crystal  symmetry  case  method  remark  result  expt.
CuInSTe  Cc  Sb substituting for Te, 1 in 8  DFT (r2SCAN)  -  calculated largest energy gap near the Fermi level 0.366 eV; calculated occupied-unoccupied gap 0.000 eV  -
NaCuClI  P3m1  neutral Cl on the I site, 36-atom simulation cell  DFT (PBEsol)  -  calculated largest energy gap near the Fermi level 1.363 eV; calculated occupied-unoccupied gap 1.363 eV  -
ZnWO4  P2/c  As substituting for W, 1 in 4  AM05  -  calculated largest energy gap near the Fermi level 2.459 eV; calculated occupied-unoccupied gap 0.000 eV  -
GaAl3BAs5  R3m  Zn on the Ga site, 1/4 substitution  DD-RSH-CAM  -  calculated largest energy gap near the Fermi level 0.359 eV; calculated occupied-unoccupied gap 0.000 eV  -
AgC4N3  Ima2  Be on the Ag site, 1/4 substitution  DFT (LDA)  -  calculated largest energy gap near the Fermi level 2.122 eV; calculated occupied-unoccupied gap 0.076 eV  -
CsBC4N4  C2/c  Cd on the B site, 1/4 substitution  DD-r2SCANH  -  calculated largest energy gap near the Fermi level 6.311 eV; calculated occupied-unoccupied gap 3.511 eV; total spin magnetic moment of the cell 1 Bohr magnetons; largest on-site spin moment 0.158 Bohr magnetons  -
Mg3Zn3S4Se2  Cm  P on the Se site (next to 2 Mg and 2 Zn), 1/6 substitution  DD-r2SCANH  doubtful  calculated largest energy gap near the Fermi level 2.201 eV  -
ZrSeTe  -  nanosheet  DFT (r2SCAN)  -  calculated largest energy gap near the Fermi level 0.211 eV; calculated occupied-unoccupied gap 0.211 eV  -
CdO  P6_3mc  neutral O-site vacancy (site 1 of 2), 32-atom simulation cell  DFT (PBEsol)  -  calculated largest energy gap near the Fermi level 0.351 eV; calculated occupied-unoccupied gap 0.351 eV  undoped CdO (phase not stated): band gap 0.84 eV (low-temperature data where available)
Ag6GeSO8  I4_1/amd  -  mBJ  doubtful  calculated largest energy gap near the Fermi level 0.693 eV  -
HfZrTi2S8  -  Sn on the Ti site in a sheet, 1/6 substitution  DFT (r2SCAN)  -  calculated largest energy gap near the Fermi level 0.741 eV; calculated occupied-unoccupied gap 0.741 eV  -
rock-salt MgSe  Fm-3m  Mn substituting for Mg, 1 in 27  hybrid DFT (HSE06)  doubtful  calculated largest energy gap near the Fermi level 2.485 eV; calculated occupied-unoccupied gap 2.485 eV  undoped MgSe (zincblende, F-43m): band gap 4.0 eV